Computed values

Cd3Hg2S4Te (Imm2) was studied in r²SCAN50, where its calculated band gap equals 2.9 eV.

A15 V3Au (Pm-3n) (+2.4% biaxial strain in the (001) plane) was studied in r²SCAN, where its calculated band gap equals 0.0 eV. Experimentally, unstrained V3Au (A15, Pm-3n) has a band gap of 0 eV (a metal, no gap).

MgInAlSe4 (I-4) was studied in HSE06, where its calculated band gap equals 2.8 eV.

Within HSE06, KCdP (P63/mmc) is found to have a calculated band gap of 1.0 eV.

TaZrVN3 (P-6) was studied in r²SCAN, where its calculated band gap equals 0.0 eV.

Within HSE06, Cu4AgIn (Cmmm) is found to have a calculated band gap of 0.0 eV.

Pt3CdO6 (Cmmm) was studied in r²SCAN+rVV10, where its calculated band gap equals 0.4 eV.

Within TASK, Ga7P2As2Sb3 (R3m) (on the lattice of In7P2As2Sb3) is found to have a calculated band gap of 0.0 eV.

MgAgCl3 (P-31m) (+2.4% biaxial strain in the (11-20) plane) was studied in HSE06, where its calculated band gap equals 4.5 eV.

Within HSE06, antifluorite Sr2Si is found to have a calculated band gap of 0.8 eV.

Within LDA (VWN), VFeIrPt (Pmmm) (remark: doubtful) is found to have a calculated band gap of 0.0 eV.

AgRhS2 (R-3m) was studied in HSE06, where its calculated band gap equals 1.7 eV.

MgZn5S4Se2 (P3m1) was studied in r²SCAN, where its calculated band gap equals 2.2 eV.

Zr8Co2NiPt (P422) was studied in HSE03, where its calculated band gap equals 0.0 eV.

Ti2YS (R3m) was studied in r²SCAN+SOC, where its calculated band gap equals 0.0 eV.

C15 LaRu2 was studied in PBEsol+SOC, where its calculated band gap equals 0.0 eV. When it is measured, the band gap is 0 eV (Laves, a metal, no gap).

Within v2-sregTM, MnIn2 (P4/mmm) is found to have a calculated band gap of 0.0 eV.

Sr2In2O5 (C2/m) was studied in PBEsol, where its calculated band gap equals 1.7 eV.

Within HSEsol+SOC, PtAgCu (P3m1) is found to have a calculated band gap of 0.0 eV.

Within HSE06, LaTaN2O (Pmc21) is found to have a calculated band gap of 2.1 eV. When LaTaN2O (perovskite) is measured, the optical gap is 2.0 eV (powder, 298 K, diffuse reflectance onset).

Ga3AlN2Sb2 (Cmm2) was studied in HSE06, where its calculated band gap equals 0.0 eV.

Within HSE06+D3(BJ), Sn3SiS4Te4 (P1) is found to have a calculated band gap of 1.6 eV.

Within PBE0, ScGa2AlN4 (P-42m) (-2.4% biaxial strain in the (100) plane) is found to have a calculated band gap of 4.6 eV.

ZrVC (Cmmm) (on the lattice of TiVC) was studied in HSE06, where its calculated band gap equals 0.0 eV.

HfV2N (P4/nmm) (on the lattice of HfTa2N) was studied in r²SCAN (remark: doubtful), where its calculated band gap equals 0.0 eV.

Within SCAN0, Al4P3As (Amm2) (-4.5% biaxial strain in the (010) plane, other dimensions held) is found to have a calculated band gap of 2.4 eV.

Ge3SnTe4 (I-42m) (on the lattice of Cd3SnTe4) was studied in HSE06, where its calculated band gap equals 0.0 eV.

Li4SrAs2 (R-3m) was studied in HSE06, where its calculated band gap equals 1.5 eV.

Within HSE03+SOC, LaSc2Zn (P4mm) is found to have a calculated band gap of 0.0 eV.

Ca3W2P6 (I4/mmm) was studied in HSE06, where its calculated band gap equals 0.0 eV.

Ca2RhCuGa (Imm2) (at 0.5 GPa) was studied in HISS, where its calculated band gap equals 0.0 eV.

Au2AgSn3In2 (P-4m2) was studied in PBEsol, where its calculated band gap equals 0.0 eV.